| Crystal | Space group | Case | Method | Remark | Result |
|---|---|---|---|---|---|
| tetragonal Hf2CoNi3Si4 | #115 | neutral Hf vacancy (V(Hf)), 40-atom simulation cell | DFT-r2SCAN | - | avg. 1NN radial relaxation around the defect (+ outward, − inward) -0.003 Å; largest atomic shift in the host crystal 0.045 Å |
| Sc2ZnN | Cmcm | (001) surface, 8.8 Å film | DFT-PBEsol | - | DOS within ~0.2 eV of EF 0.694 states/eV per atom |
| Mg2Ir2Si | C2/m | Ag substituting for Ir, 1 in 12 | DFT-r2SCAN | - | unit-cell edge length a 8.616 Å; length of lattice vector b 8.646 Å; unit-cell edge length c 4.382 Å; average distance from the impurity site to the 9 nearest atoms 2.804 Å; ΔV/V (per-atom volumes) 0.560 % |
| orthorhombic InSbTe3 | #62 | sheet, 4-layer stack | rVV10 | - | energy of cleavage 0.32 J/m² |
| HgIn4P4S | R3m | (11-20) surface, 4.2 Å film | DFT-HSE06 | - | electron affinity 3.38 eV |
| CaSc2In3 | P4/mmm | - | HSE12s | - | theoretical band gap Eg 0.00 eV |
| AuGaTe2 | Ibam | sheet, 2 layers | TASK | - | conduction-band effective mass 0.21 m_0 |
| RaAgPoF | P4/nmm | (100) surface, 7.0 Å film | DFT-HSE06 | - | average nearest-neighbor distance 2.747 Å; distance between the top and bottom atomic planes of the slab 5.229 Å; closest atom–atom distance 2.594 Å |
| stannite Cu2HgSiTe4 | I-42m | (100) surface, 6.1 Å film | DFT-r2SCAN | - | electron affinity 4.27 eV |
| (11-20)-oriented hexagonal La2Cu2GeSn surface | #187 | film 8.8 angstroms in thickness | DFT-r2SCAN | - | work function 3.49 eV |
| hcp Al | #194 | substitutional Pb atom (Pb(Al)), substitution level 1/48 | r²SCAN+SOC | doubtful | substitution energy E_sub 1.90 eV |
| triclinic CaMgP2Te3Se3 | #1 | - | SCAN | doubtful: it includes the strain energy of another functional's geometry | mixing energy relative to CaMgP2Se6 and CaMgP2Te6 in the R3 structure 9.169 meV/atom |
| Zn2SSe | Pm | Sb substituting for S (site 1 of 3), 1 in 6 | DFT-r2SCAN | - | unit-cell edge length a 6.762 Å; length of lattice vector b 3.959 Å; unit-cell edge length c 9.765 Å; average distance from the impurity site to the 4 nearest atoms 2.554 Å; ΔV/V (per-atom volumes) 3.280 % |
| rhombohedral InAl4P4Sb | #160 | neutral P vacancy (V(P)) (site 4 of 4), 40-atom simulation cell, with respect to the elemental phases | DFT-r2SCAN | doubtful | ΔEf 4.01 eV |
| tetragonal NiTa2O6 | #136 | - | WC | - | net spin moment 0.22 μB per atom |
| Pd2Mn2PtNi2 | Amm2 | - | DFT-r2SCAN | not the ground state | theoretical band gap Eg 0.00 eV |
| tetragonal TiNbMoGa | #99 | Ge replacing Ga (Ge(Ga)), substitution level 1/8 | rev-vdW-DF2 | - | DOS within ~0.4 eV of EF 0.544 states/eV per atom |
| monoclinic Ga2Al4P3As3 | #6 | Te replacing As (Te(As)) (site 3 of 3), substitution level 1/6 | DFT-r2SCAN | - | unit-cell edge length a 6.871 Å; length of lattice vector b 3.988 Å; unit-cell edge length c 9.662 Å; average distance from the impurity site to the 4 nearest atoms 2.665 Å; ΔV/V (per-atom volumes) 2.205 % |
| K2S2O5 | P21/m | (010) surface, 9.2 Å film | DFT-PBEsol | - | surface formation energy 0.27 J/m² |
| tetragonal HfMoO4 | #141 | Sb replacing Mo (Sb(Mo)), substitution level 1/4 | SOGGA | doubtful: it includes the strain energy of another functional's geometry | substitution energy E_sub 1.25 eV |
| tetragonal MgLaAgSi2 | #119 | neutral Ag-on-La antisite (Ag(La)), 25-atom simulation cell, with respect to the elemental phases | DFT-HSE06 | doubtful: it includes the strain energy of another functional's geometry | ΔEf 3.68 eV |
| GeSbSe | C2/m | - | HSE06+D3 | - | theoretical Eg^dir 1.228 eV |
| hexagonal Ta4Cu3 | #191 | neutral Ta vacancy (V(Ta)) (14-fold site), 28-atom host supercell, Cu-rich regime | DFT-r2SCAN | - | ΔEf 2.41 eV |
| (110)-oriented tetragonal Zr2MnRh surface | #123 | film 9.0 angstroms in thickness | DFT-HSE06 | - | theoretical band gap Eg 0.00 eV |